Computed values

Al_Si (site 3 of 9) in Sn₇Si₉ (space group Cm, no. 8) (1 in 27) was studied in DFT-PBEsol, where its substitution energy E_sub equals 0.45 eV. Within PET-OMat-S (machine-learned potential), Ag substituting for Cu in MgCuIn4 (space group I4/mcm) (1 in 4) is found to have a substitution energy E_sub of -0.13 eV. B_C in MgSc₂CSb (space group P2/m, no. 10) (1 in 6) was studied in vdW-DF-C09 (remark: doubtful: it includes the strain energy of another functional's geometry), where its substitution energy E_sub equals 0.72 eV. Within DFT-r2SCAN, Se substituting for Pb in pyrite-type PbO2 (space group Pa-3) (1 in 8) (remark: doubtful) is found to have a substitution energy E_sub of 2.14 eV. Cd_Ca in CaTl₂O₄ (space group Cmcm, no. 63) (1 in 6) was studied in MACE-MPA-0 (machine-learned potential), where its substitution energy E_sub equals 4.28 eV. In_Al in LaYAgAl (space group P4mm, no. 99) (1 in 8) was studied in DFT-HSE06 (remark: doubtful: it includes the strain energy of another functional's geometry), where its substitution energy E_sub equals -0.24 eV. Within DFT-HSE06, S_O (site 3 of 4) in mullite-type Bi₂Fe₄O₉ (1 in 18) (remark: not the ground state) is found to have a substitution energy E_sub of 2.51 eV. Within DFT (LDA), I substituting for Se in 1T-HfSe2 (space group P-3m1) (1 in 18) (remark: doubtful: it includes the strain energy of another functional's geometry) is found to have a substitution energy E_sub of 0.00 eV. Within r²SCAN+rVV10, Sn_Pd in CsCl-type PdIn (1 in 16) is found to have a substitution energy E_sub of 2.64 eV. Within r²SCAN+rVV10, Pb substituting for Hf (site 1 of 2) in Hf2TaNb3N6 (space group P3m1) (1 in 8) is found to have a substitution energy E_sub of 7.39 eV. Within MACE-MPA-0 (machine-learned potential), C_P (4-fold site) in Y₂Ir₄CuP₃ (space group P4̄m2, no. 115) (1 in 12) is found to have a substitution energy E_sub of 2.89 eV. Within rev-vdW-DF2, I_Te (site 1 of 5) in Ga₇Te₁₀ (space group R32, no. 155) (1 in 20) (remark: doubtful: it includes the strain energy of another functional's geometry) is found to have a substitution energy E_sub of 0.21 eV. Ir_Co (next to 4 Al and 4 Hf) in HfCo₃Al₂ (space group P3̄m1, no. 164) (1 in 18) was studied in PET-OMat-S (machine-learned potential), where its substitution energy E_sub equals -0.64 eV. Within r²SCAN+rVV10, Hg substituting for Au in KAuSe (space group Cmcm) (1 in 8) is found to have a substitution energy E_sub of 1.00 eV. Pt_Au (next to 11 Au and 1 Ti) in TiAu₈ (space group I4/mmm, no. 139) (1 in 24) was studied in DFT (LDA) (remark: doubtful: it includes the strain energy of another functional's geometry), where its substitution energy E_sub equals -0.14 eV. Within DFT-PBEsol, Fe_Mo in ZrWMo₂S₈ (space group P6̄m2, no. 187) (1 in 6) (remark: doubtful: it includes the strain energy of another functional's geometry) is found to have a substitution energy E_sub of 2.94 eV.